DFT results

Calculations on CoAgCu in P3m1 (+3% shear strain between [11-20] and [0001]) with PBEsol yield an average distance from each atom to its closest neighbor of 2.517 Å, a minimum first-shell coordination distance d_min of Ag of 2.639 Å and a longest center-to-vertex distance in the Ag coordination polyhedron of 2.761 Å.

With r2SCAN, we obtain for NbV4Si3 in I4/mcm (+3.6% biaxial strain in the (001) plane, other dimensions held) an average distance from each atom to its closest neighbor of 2.525 Å, a minimum first-shell coordination distance d_min of V of 2.563 Å and a longest center-to-vertex distance in the V coordination polyhedron of 3.206 Å.

Calculations on MgZn5O6 in P-4m2 (+1.5% uniaxial strain along [100], other dimensions held) with PBE yield an average distance from each atom to its closest neighbor of 2.007 Å, a minimum first-shell coordination distance d_min of Zn of 2.010 Å and a longest center-to-vertex distance in the Zn coordination polyhedron of 2.018 Å.

Calculations on orthorhombic CsPbBr₃ (caesium lead bromide) in Amm2 (+2.4% uniaxial strain along [010], other dimensions held) with PBEsol yield an average distance from each atom to its closest neighbor of 3.122 Å, a minimum first-shell coordination distance d_min of Br of 2.959 Å and a longest center-to-vertex distance in the Br coordination polyhedron of 3.025 Å.

With PBEsol, we obtain for HfTaV2Si4 in Pmmm (on the lattice of HfTaTi2Si4) an average distance from each atom to its closest neighbor of 2.599 Å and a ⟨d⟩ from the V site to its 12 NNs of 2.799 Å.

Calculations on MgPb2S2Se in Imm2 (+1.5% biaxial strain in the (100) plane, other dimensions held) with PBE yield an average distance from each atom to its closest neighbor of 2.791 Å, a minimum first-shell coordination distance d_min of Pb of 2.893 Å and a longest center-to-vertex distance in the Pb coordination polyhedron of 3.191 Å.

With PBE, we obtain for a sheet of Bi3GaSe3Te3 (on the lattice of Bi3SbSe3Te3) an average distance from each atom to its closest neighbor of 2.845 Å, a vertical height h between the lowest and highest atoms of 7.294 Å and a ⟨d⟩ from the Ga site to its 6 NNs of 3.035 Å.

With PBEsol, we obtain for a sheet of TiSSe an average distance from each atom to its closest neighbor of 2.441 Å, a vertical height h between the lowest and highest atoms of 2.974 Å, a lattice parameter along the a axis of 3.408 Å and a ⟨d⟩ from the Ti site to its 6 NNs of 2.469 Å.